monoclinic InAsS₂ [#12] by DFT-r2SCAN => mean As-site bond distance (CN = 2) 2.418 Å